Computed values

We ran harmonic transition-state theory on optB88-vdW//rev-vdW-DF2 on the reaction Co(CH3C(O)CHC(CH2)O)* → Co* + CH3C(O)CHC(CH2)O* on Al/Co-terminated CoAl(110) (remark: the same calculation in rev-vdW-DF2 missed its lab check on barriers; the program warned about an electronic state; the saddle has no imaginary mode on a rigid slab) and found that its log10(k$_{rev}$/s⁻¹) at 300 °C, per site at unit coverages is 8.9.